First-principles data

- Ru2Co (P-3m1), (0001) surface plane, 6.3-Å-thick slab: r²SCAN net magnetization 0.55 μ_B/atom
- Fe5Ni7 (C2/m), (100) surface plane, 15.8-Å-thick slab: WC net magnetization 1.53 μ_B/atom